{"formula": "α-cristobalite SiO2(101) with 4.9 single silanols per nm²", "case": "band of the O-H stretch of weakly hydrogen-bonded OH bonded to Si (the 2nd highest in wavenumber of 3 such; one mode per cell) at the reacting site after the step Hf-O-H* + TiCl4 → Hf-O-TiCl3* + HCl (earlier: HfCl4 binds at O-H and loses Cl as HCl, then H2O replaces the grafted group's Cl with OH, releasing HCl (three times)), 1.6 nm² cell", "xc": "DFT (PBEsol)", "remark": "not checked against measurements; the product may have lower forms; rough, from few k-points", "IR intensity per cell summed over both in-plane directions [km/mol]": 400}
{"formula": "Si(100)-2×1 saturated with one OH and one H per dimer (OH groups aligned on one side of the row)", "case": "band of the antisymmetric Hf-Cl stretch of Cl bonded to Hf (one mode per cell) at the reacting site after the step O-H* + O-HfCl3* → (O)2HfCl2* + HCl (earlier: HfCl4 binds at O-H and loses Cl as HCl), 1.2 nm² cell", "xc": "r²SCAN+rVV10", "remark": "not checked against measurements; the product may have lower forms", "IR intensity per cell from the dynamic dipole normal to the surface [km/mol]": 10}